Calculated properties

Y8P3S4 [C2/m, monoclinic], neutral missing P atom (site 2 of 2), 30-atom cell by r2SCAN meta-GGA -> mean outward shift of the defect site's first shell of neighbours 0.035 Å, largest shift of a host atom 0.046 Å
Ba3SnN [Pm-3m, cubic], neutral missing N atom, 40-atom cell, from the pure elements by HSE06 hybrid DFT (remark: doubtful: it includes the strain energy of another functional's geometry) -> defect formation energy -2.4 eV
RbAgSiF6 [P312, trigonal], neutral F interstitial, 27-atom cell by r2SCAN meta-GGA -> net spin moment of the cell 1 μB, largest spin moment on one atom 0.331 μB
AuSnSb [P213, cubic], Se substituting for Sb, 1 in 8 by r2SCAN meta-GGA -> substitution energy -0.4 eV